First-principles data

We ran r²SCAN on W$_2$AlLiN$_4$ (Pnnm) and found that its formation energy from the elements is -1.04 eV per atom.